Simulation summary

Si(100)-(2×1), with one H on each dimer atom, reaction Si-H* + Ta(NtBu)(NEt2)3 → Si-Ta(NtBu)(NEt2)2* + HNEt2 (ligand exchange on a hydrogen-ended surface), 1.18 nm² cell / r²SCAN+rVV10 (remark: crowded by its periodic images) / change in the cell's outward dipole (at the transition state, from the surface before the step) 0.99 e Å / Hirshfeld charge of the reacting Si atom (at the transition state) -0.04 e / Hirshfeld charge of the reacting H atom (at the transition state) 0.00 e / Hirshfeld charge of the reacting Ta atom (at the transition state) 0.86 e / Hirshfeld charge of the reacting N atom (at the transition state) -0.16 e
gas-phase oxidative addition Ru(Me-amd)2(CO) + CH4 → RuH(Me-amd)2(CH3)(CO), Me-amd: N,N'-dimethylacetamidinate / transition-state theory with Eckart tunneling on PW6B95-D3(BJ)//ωB97X-D3(BJ) (remark: the same calculation in ωB97M-V missed its lab check on rates; one step's saddle wasn't found in DFT; may be far slower at low pressure) / log10 of the rate constant in cm³ molecule⁻¹ s⁻¹ (100 °C, high-pressure limit) -31.7 / log10 of the rate constant in cm³ molecule⁻¹ s⁻¹ (200 °C, high-pressure limit) -27.8 / log10 of the rate constant in cm³ molecule⁻¹ s⁻¹ (300 °C, high-pressure limit) -25.2 / log10 of the rate constant in cm³ molecule⁻¹ s⁻¹ (400 °C, high-pressure limit) -23.3
Ru(EtCp)2 adsorbed on aminated monoclinic HfO2(001), with 3.8 bridging NH2 and 3.8 bridging OH per nm², intact molecule, surface coverage 0.95 nm^-2 / r²SCAN+rVV10 (remark: the surface is metastable, as it has a lower form) / shortest nonbonded distance from adsorbate H to surface Hf 2.96 Å / largest change in Ru-C bond length on adsorption 0.019 Å / largest change in C-C bond length on adsorption 0.010 Å
•Ge≡Si3 dangling-bond center close to the SiO2/relaxed Si0.75Ge0.25(001) interface, 0.5 Å into the Si0.75Ge0.25 from interface 2, total charge 0, reaction: Ge• + HCl → Ge-Cl + H / HISS (remark: one path at one site in one model; the released atom ends up bonded, not free; not checked against measurements) / forward barrier 1.03 eV / reverse barrier 0.91 eV / reaction energy (final less initial state) 0.12 eV
cubic calcium difluoride, H_i-H_i pair, charge 0, D3d symmetry, local vibrational mode: the 3rd highest of 3, mainly a rattling of the whole H2 molecule / DFT (r2SCAN) / isotope shift of the harmonic wavenumber (D in place of H at both of the defect's H) -153.1 cm-1 / harmonic H/D wavenumber ratio (D in place of H at both of the defect's H) 1.329
amorphous indium-gallium oxide (2:1 In:Ga), Ga atom (bonded to 6 O at 1.91 to 2.08 Å), quenched structure 5, no defects / HSE06 on r²SCAN geometries (remark: such values missed their lab check; a learned potential made the glass) / quadrupole coupling C_Q of ⁷¹Ga 12.7 MHz
(101) surface of α-cristobalite SiO2 with 4.9 chlorine atoms per square nanometer, etch step (*O)SiCl3 + Cl2(g) → *OCl + SiCl4(g) (Cl2 breaking the last Si-O back bond; once the site has reacted with 2 HCl), A_cell = 1.63 nm² / r²SCAN+rVV10 / change in the cell's outward dipole (after the step, with any gaseous product gone, from the surface before the step) -0.01 e Å
AlN (P63mc) with Se on 6.25% of the N sites (3.0×10²¹ cm⁻³), periodic array of neutral dopants, at the undoped r2SCAN lattice, no spin-orbit coupling / HSE06 on r²SCAN geometries (remark: not checked against measurements; the structure may be peculiar to so small a cell) / calculated mean energy of the second-lowest majority-spin impurity band in the gap (above the valence band edge) 3.12 eV / calculated bottom of the second-lowest majority-spin impurity band in the gap (above the valence band edge) 2.56 eV / calculated top of the second-lowest majority-spin impurity band in the gap (above the valence band edge) 3.38 eV / filling of the second-lowest majority-spin impurity band in the gap 100 % / share on Se of the second-lowest majority-spin impurity band in the gap 1 % / share on Se's neighbors of the second-lowest majority-spin impurity band in the gap 38 %
clean, distorted cubic TaN(100) surface, F atom (bonded to C; one of 2 alike) of intact adsorbed CHF3, surface concentration Γ = 0.65 nm⁻² / RPBE ΔSCF on r²SCAN+rVV10 geometries (remark: not checked against measurements; the thin slab distorts; the surface is metastable, as it has a lower form; the slab is probably too thin, so it may be 0.4 eV off; the hole is probably overscreened in this small cell) / core-level F 1s binding-energy shift (relative to F bonded to C in gaseous CHF3, after adding the adsorbate-free surface's work function) -1.48 eV
amorphous mixed oxide of indium, gallium and zinc in the atomic proportions 10:1:1, Ga atom (bonded to 5 O; 1.35 Å from the defect) at an O vacancy (charge +2; the missing O was bonded to 2 In and 1 Ga; nearest metals Ga at 1.3 Å, In at 2.4 Å, In at 2.5 Å, Zn at 2.9 Å and In at 3.3 Å) / DFT (r2SCAN) (remark: not checked against measurements; a learned potential made the glass; includes a lasting rearrangement of the glass; without the cell's charged background, about 0.2 eV higher per unit of positive charge; with the core hole its sign may differ) / initial-state Ga 1s binding-energy shift (relative to its element's mean in the defect-free film) -0.31 eV / initial-state Ga 1s binding-energy shift (relative to the same atom without the defect) -0.10 eV
reaction Ru(Me-amd)2(CO)2* + O* → Ru(CH3NC(CH3)NCH2)(Me-amd)(CO)2* + OH* on Ru(0001), Me-amd: N,N'-dimethylacetamidinate / optB88-vdW//rev-vdW-DF2 (remark: this method puts whole depositions too far uphill) / reaction energy (each species adsorbed separately) 0.30 eV
magnesium monoxide, N_O-Na_Mg pair, charge -1, spin 1/2, about C4v symmetry, nucleus: Mg with 5 O at 2.09 to 2.14 Å and 1 N at 2.12 Å, 2.12 Å from the atom with the most spin, mean of 4 alike / r²SCAN on HSE06 geometries (remark: the isotropic part lacks core polarization) / isotropic ²⁵Mg hyperfine coupling a 3.59 MHz / axial ²⁵Mg hyperfine coupling b (A∥ = a + 2b) -0.17 MHz
adsorbate-free Ir(111), N atom (in C8H24N4Ta; bonded to 2 C and Ta; one of 2 alike) of the adsorbed product of the step Ta(NMe2)5 → Ta(NMe2)4* + NMe2*, surface concentration Γ = 0.98 nm⁻² / r²SCAN ΔSCF on r²SCAN+rVV10 geometries (remark: its lab check passed, but had no case like this; the product may have lower forms; a charge-transfer final state, so the main line may lie higher) / core-level N 1s binding energy (from the Fermi level, calibrated to one measured line) 397.89 eV
hydroxylated wurtzite ZnO(0001) (5.6 bridging OH/nm²), C atom (in C2H5Zn; bonded to 3 H and C) of reacted ZnEt2 (split into C2H5Zn (on O) and C2H5 (on Zn)), surface concentration Γ = 0.92 nm⁻² / r²SCAN+rVV10 (remark: the slab has an unscreened polarization field; other products may be lower) / shortest bond length C-H 1.09 Å / longest bond length C-H 1.10 Å / bond length C-C 1.53 Å / height above the adsorbate-free surface's top heavy atom 3.8 Å
reaction BH3* + Cl* → BH2* + HCl* on the W(110) surface / RPBE//rev-vdW-DF2 / activation barrier from the separately adsorbed reactants 2.10 eV
amorphous In-Ga-Zn oxide (In:Ga:Zn = 1:2:1), O atom (bonded to 1 In, 1 Ga and 1 Zn; 3.24 Å from the defect) at an O vacancy (charge 0; the missing O was bonded to 1 In and 2 Ga; nearest metals Ga at 1.6 Å, In at 1.9 Å, Ga at 2.4 Å, Zn at 2.8 Å and In at 3.6 Å) / LAK on r²SCAN geometries (remark: such values missed their lab check; a learned potential made the glass) / quadrupole coupling C_Q of ¹⁷O 6.01 MHz